Simulation summary

tetragonal intermetallic Ca₅Ag₄Zn(101) (P4/mmm), d_slab = 10.7 Å
functional: HSE06 hybrid DFT
computed E_gap: 0.0 eV

Ti4SiC2S (P-6m2), P substituting for C, 1 in 8
functional: r2SCAN+D3(BJ)
ΔE_sub: 1.1 eV